{"formula": "Si2H6* dissociation to 2 SiH3* on NbSi2(10-12) (Si-terminated) with a preadsorbed CH3O coverage of 7.8 nm⁻²", "case": "surface cell area 1.53 nm²", "xc": "rev-vdW-DF2", "remark": "the surface itself rearranges; the barrier may be too low, as DFT didn't follow the whole path", "Si–Si distance at the transition state (breaking bond) [Å]": 2.94, "magnitude of the imaginary vibrational wavenumber at the saddle point, slab kept rigid [cm⁻¹]": 217, "q_ads(TS), net Bader charge [e]": -0.30, "ΔE_ZPE‡ for the forward reaction [eV]": -0.04}